Simulation summary

interstitial H near the interface of Al2O3 on cation-terminated In0.5Ga0.5As(001), 7.3 Å into the In0.5Ga0.5As from interface 1, the upper cation-terminated (001) face of In0.5Ga0.5As against Al2O3, bonded to 1 As at charge +1, bonded to 1 Ga at charge -1, Fermi level at the VBM of In0.5Ga0.5As, against H2 molecules by HSE06 (remark: one site in one model; not checked against measurements) => E^f (q = +1) 0.66 eV, E^f (q = 0) 1.73 eV, E^f (q = -1) 2.17 eV
bulk CdTe (F-43m) in which 1.56% of the cadmium sites are occupied by sodium (impurity density 2.3×10²⁰ cm⁻³), periodically arranged neutral impurities, cell dimensions from r2SCAN+rVV10 for the undoped crystal, no spin-orbit interaction by r2SCAN (remark: the same calculation in HSE06 missed its lab check) => computed Eg(doped) − Eg(undoped), taken between host-like band edges 0.016 eV
V_O–F complex near the a-HfO2/a-SiO2 interface, 5.5 Å into the a-HfO2 from interface 1 by r2SCAN (remark: one site in one model; a lower structure may be missing; not checked against measurements) => DFT reaction energy of passivation against F2 molecules, EF at mid-gap in amorphous HfO2 (negative values exothermic) -5.52 eV, reaction energy of passivation by HF with release of 1/2 H2, Fermi level at midgap of amorphous HfO2 (negative = exothermic) -2.70 eV
clean surface of Al2O3 in the amorphous phase, surface O atom (bonded to 3 Al; 1.3 Å below the adsorbate-free surface's top heavy atom) beside intact adsorbed PH3, θ = 0.90 nm⁻² by HSE06 ΔSCF on r2SCAN+rVV10 geometries (remark: its lab check passed, but had no case like this; one small patch, and a learned potential made the glass) => O 1s binding energy (referenced to the vacuum level of the adsorbate-free surface, calibrated to one measured line) 537.34 eV, XPS chemical shift of O 1s from the substrate component 0.51 eV
the reaction CH3CCH2* → CH2CCH2* + H* on Al/Cu-terminated η2-CuAl(001) (axes b < c < a) by optB88-vdW//rev-vdW-DF2 (remark: not checked against measurements) => reaction energy relative to isolated adsorbed species, without coadsorbate interactions -0.45 eV
clean aluminum (111) surface, ordered monolayer of the phosphonic acid C2H7O3P (R-PO(OH)2 → RPO3H* + ½ H2, R = ethyl) by BEEF-vdW on rev-vdW-DF2 geometries (remark: not checked against measurements; a thicker slab binds a little more weakly; a small difference, which magnifies errors) => energy change per molecule added on taking the packing density from 3.63 to 4.15 per nm² (negative if energy is released) -1.9 eV, energy change per molecule added on taking the packing density from 4.15 to 4.84 per nm² (negative if energy is released) -1.3 eV
Cu (copper) (space group Fm-3m, #225), substitutional-interstitial V-O pair (V on the Cu site), 108-site supercell, pair separation 3.01 Å, 3 common host neighbors, O coordinated by 6 Cu by r2SCAN => change in relaxation volume upon pair formation -0.1 Å3, maximum host-atom displacement 0.24 Å, QTAIM atomic charge q(V) 1.01 e, minimum V-Cu distance 2.55 Å, V off-site displacement 0.02 Å, QTAIM atomic charge q(O) -1.14 e
wurtzite GaN with Ca on 4.17% of the cation sites and Sn on 4.17% of the cation sites, stress-free, one quasi-random Ga44Ca2Sn2N48 cell by r2SCAN+rVV10 (remark: this method missed its lab check) => ion-clamped dielectric constant perpendicular to c 5.53, ε∞,∥ 5.69
Be-doped GaAlAs2 (P-4m2, 3.12% of Ga sites substituted, 3.4×10²⁰ cm⁻³), long-range-ordered alloy, regularly spaced neutral dopants, constrained to the pristine r2SCAN cell, no SO coupling by TASK on r2SCAN geometries (remark: the same calculation in HSE06 missed its lab check) => computed Eg(doped) − Eg(undoped), taken between host-like band edges 0.005 eV
a-In–Ga–Zn–O with cation ratio In:Ga:Zn = 1:3:6, O atom (bonded to 1 In, 1 Ga and 1 Zn at 1.82 to 2.06 Å) (the highest in coupling of 3 such), defect-free quenched configuration #7 by r2SCAN with semicore states (remark: such values missed their lab check; a learned potential made the glass) => ¹⁷O quadrupole coupling constant (C_Q) 5.60 MHz
rutile titanium dioxide (space group P42/mnm, #136), substitutional Ru impurity at the Ti site, charge +1, spin 3/2, about D2h symmetry, nucleus: Ti with 6 O at 1.90 to 2.00 Å, 3.01 Å from the atom with the most spin, mean of 2 alike by HSE06 (remark: hardly checked against measurements for such a metal) => ⁴⁷Ti hyperfine matrix eigenvalue with the smallest absolute value -2.87 MHz, ⁴⁷Ti principal hyperfine coupling constant (intermediate in magnitude) -3.23 MHz, ⁴⁷Ti principal hyperfine coupling constant (largest in magnitude) -4.39 MHz, core contribution to A_iso(⁴⁷Ti) -0.07 MHz
amorphous In-Ga oxide (In:Ga = 1:5), O atom (neighbours Ga at 1.84 Å (which has 4 O), Ga at 1.89 Å (4 O), Ga at 1.95 Å (5 O); 2.71 Å from the defect) at an O vacancy (charge 0; the missing O was bonded to 3 Ga; nearest metals Ga at 1.5 Å, Ga at 1.8 Å, Ga at 2.4 Å, Ga at 2.9 Å and In at 3.6 Å), 1 eV broadening, energy scale calibrated to ZnO's measured peak by r2SCAN with half a core hole (remark: not checked against measurements; a learned potential made the glass) => O K-edge XAS cross section at the maximum of the sole peak 1.51 Mb